r2SCAN with HSE06 band edges run on Ag2InBS4 [I-4], Sn on In's site, in the growth that favours it most (remark: further charges may be stable) finished: formation energy with Fermi level at valence band top (charge +1) = -0.52 eV, formation energy with Fermi level at valence band top (charge 0) = 0.97 eV, formation energy with Fermi level at valence band top (charge -1) = 2.42 eV
r2SCAN with HSE06 band edges run on rhombohedral CoBO3 [R-3c], Cl_O defect, in equilibrium with the competing phases the host would decompose into finished: formation energy with Fermi level at valence band top (charge +1) = 3.00 eV, formation energy with Fermi level at valence band top (charge 0) = 5.22 eV